Computed values

When the gas-phase ion-pair formation e⁻ + PMe2(tBu) → PMe(tBu)⁺ + CH3⁻ + e⁻ is calculated with PBE0-D3(BJ)//ωB97X-D3(BJ) (remark: not checked against measurements), the thermochemical threshold energy at 0 K is 10.34 eV.
When the gas-phase dissociative ionization e⁻ + Sn(Me-amd)2 → Sn(Me-amd)⁺ + Me-amd + 2 e⁻ (Me-amd: N,N'-dimethylacetamidinato) is calculated with B2GP-PLYP-D3(BJ)//ωB97X-D3(BJ) (remark: not checked against measurements), the thermochemical threshold energy at 0 K is 8.86 eV.